Cr₅V(010) (space group No. 65), 18.0 Å film by rev-vdW-DF2 (remark: doubtful: it includes the strain energy of another functional's geometry) -> surface energy per unit area 3.6 J m-2